First-principles data

HISS run on SrPbPI (space group Pmm2), lattice fixed to that of SrPbPBr finished: strong-absorption edge at α = 10 × 10⁴ cm⁻¹ = 2.283 eV, reflectance at 589 nm = 27.21 %, n(589 nm) = 3.148, extinction coefficient k at 589 nm = 0.304, n(193 nm) = 1.397, extinction coefficient k at 193 nm = 1.686